{"formula": "Mo2S4Ti", "sg": "C2/m, monoclinic", "xc": "r²SCAN", "volume [Å³ per atom]": 16.8}
{"formula": "Ag5S3", "sg": "Cmcm, orthorhombic", "xc": "r2SCAN+rVV10", "volume [Å³ per atom]": 19.7}
{"formula": "La2YCuO5", "sg": "Cm", "xc": "r²SCAN", "volume [Å³ per atom]": 16.5}
{"formula": "AlBaNiSi2", "sg": "R-3m, rhombohedral", "xc": "r²SCAN", "volume [Å³ per atom]": 20.1}
{"formula": "Cu2O4Y", "sg": "C2/c, monoclinic", "xc": "r2SCAN+U", "volume [Å³ per atom]": 10.9}
{"formula": "Cu2Hg2Se5Sn", "sg": "C2, monoclinic", "xc": "r2SCAN+rVV10", "volume [Å³ per atom]": 25.2}
{"formula": "YScTe3", "sg": "Fdd2", "xc": "r2SCAN+rVV10", "volume [Å³ per atom]": 32.1}
{"formula": "LiO2Ti", "sg": "Imma, orthorhombic", "xc": "r²SCAN", "volume [Å³ per atom]": 8.7}
{"formula": "BBe2C2Na", "sg": "Pnma, orthorhombic", "xc": "r²SCAN", "volume [Å³ per atom]": 10.4}
{"formula": "Li6Nb4Mn5H30", "sg": "C2/m", "xc": "r²SCAN", "volume [Å³ per atom]": 6.7}
{"formula": "MgN4Nb2", "sg": "P41212, tetragonal", "xc": "r²SCAN", "volume [Å³ per atom]": 12.3}
{"formula": "Li3MgNi3O8Ru", "sg": "Cmm2, orthorhombic", "xc": "r2SCAN+U", "volume [Å³ per atom]": 9.0}
{"formula": "HgGeBr3", "sg": "P-1", "case": "no spin", "xc": "r2SCAN+rVV10", "volume [Å³ per atom]": 30.9}
{"formula": "Cu2GdO4", "sg": "C2/c, monoclinic", "xc": "r2SCAN+U", "volume [Å³ per atom]": 11.2}
{"formula": "AgAu5Se3", "sg": "P-1, triclinic", "xc": "r2SCAN+rVV10", "volume [Å³ per atom]": 21.4}
{"formula": "Ba3Bi4Sn3", "sg": "R3m, rhombohedral", "xc": "r²SCAN", "volume [Å³ per atom]": 44.7}
{"formula": "Cr2AlC MAX phase", "sg": "P63/mmc", "xc": "r²SCAN", "volume [Å³ per atom]": 11.3}
{"formula": "Ag2BiGeO5", "sg": "P21/c, monoclinic", "xc": "r2SCAN+rVV10", "volume [Å³ per atom]": 15.2}
{"formula": "Ga2Ge7", "sg": "P-6m2, hexagonal", "xc": "r²SCAN", "volume [Å³ per atom]": 22.5}
{"formula": "K2MgGeTe4", "sg": "I-42m", "xc": "r²SCAN", "volume [Å³ per atom]": 33.7}
{"formula": "N2TiY2", "sg": "Cm, monoclinic", "xc": "r²SCAN", "volume [Å³ per atom]": 15.6}
{"formula": "AsIn3S6", "sg": "C2/m, monoclinic", "xc": "r2SCAN+rVV10", "volume [Å³ per atom]": 22.1}
{"formula": "Fe22O40Zn7", "sg": "Cm, monoclinic", "xc": "r2SCAN+U", "volume [Å³ per atom]": 10.8}
{"formula": "Al7C", "sg": "P-1, triclinic", "xc": "r²SCAN", "volume [Å³ per atom]": 15.1}